Computed values

We ran DFT-PBEsol on Na on the Hf site in Hf2TiInC (P2/m) (1 in every 12 substituted) (remark: doubtful: it relaxed to a cell whose proportions differ from the given one's by over 8%) and found that its D(E) averaged from about 0.4 eV below to about 0.4 eV above E_F is 0.604 states/eV per atom. When HfZr4TiN6 (P3m1) is calculated with DFT (r2SCAN), the D(E) averaged from about 0.4 eV below to about 0.4 eV above E_F is 0.346 states/eV per atom. We ran DFT (r2SCAN) on the (100) surface of Sc8Hf2Zr (P-1) (15.8 Å film) and found that its electron work function is 3.00 eV. When a neutral Si-on-C antisite defect in SnSi6C (P1) (relative to the pure elements, supercell of 32 atoms) is calculated with hybrid DFT (HSE06) (remark: doubtful: it includes the strain energy of another functional's geometry), the defect formation energy is -1.12 eV.